First-principles data

- SnNi2S3 (space group P-3m1, trigonal): PBEsol heat of formation -0.43 eV per atom